- V2B2O5 (space group P-1): r2SCAN+U volume per atom 10.1 Å3/atom
- Cu₃VO₆ (space group P1̄, No. 2): DFT-r2SCAN ΔEf -1.32 eV atom⁻¹
- RbCuMnSe₂ (space group I4̄m2, No. 119), (001) surface plane: DFT-r2SCAN surface formation energy 0.31 J/m2
- Be3SiB2 (space group Pn-3m): DFT-r2SCAN volume per atom 8.5 Å3/atom
- Sc₂SiTe₅ (space group P3̄1m, No. 162): r2SCAN+rVV10 ΔEf -0.89 eV atom⁻¹
- TaVSbTe6 (space group P-1): r2SCAN+rVV10 (remark: the magnetic order is undecided) magnetic moment 0.22 μB per atom
- ZrV₂S₅ (space group C2, No. 5): r2SCAN+rVV10 calculated Eg 0.18 eV
- MoFe₃Al₆Si₂ (space group R3̄m, No. 166), (0001) surface plane: DFT-r2SCAN surface formation energy 1.57 J/m2
- Rb₃PdO₂ (space group P4₁2₁2, No. 92): r2SCANh r²SCANh bandgap Eg 1.22 eV, difference between the direct and fundamental band gaps (r2SCANh) 0.10 eV
- Na₄Cd₂Bi₂O (space group I4/mmm, No. 139): r2SCAN+rVV10 ΔEf -0.70 eV atom⁻¹
- La₂Pd₂S₅ (space group P4₂/m, No. 84): r2SCAN+rVV10 volume per atom 22.1 Å3/atom
- CaMn₃Tc₄O₁₂ (space group Im3̄, No. 204): r2SCAN+U magnetisation μ₀M with spins free to rotate 0.54 T
- Na3Li2Fe3Zr2Ti2O15 (space group P321): DFT-HSE06 ΔEf -2.49 eV atom⁻¹
- Mn₃NiH (space group P4̄m2, No. 115): DFT-r2SCAN bulk modulus B0 105 GPa
- Mn₃FeB₂ (space group Fmm2, No. 42): DFT-r2SCAN calculated Eg 0.00 eV
- Li3As (space group P63/mmc): DFT-HSE06 calculated Eg 1.17 eV